DFT results

slab of Si(110) whose top-layer atoms are each capped with one H, etch step (*Si)(*SiH)2Si• + COF2(g) → (*Si)(*SiH)2SiF + COF(g) (the dangling bond taking F from COF2), simulation cell of 1.25 nm²
functional: r2SCAN+rVV10
length of the newly formed Si–F bond in the product: 1.62 Å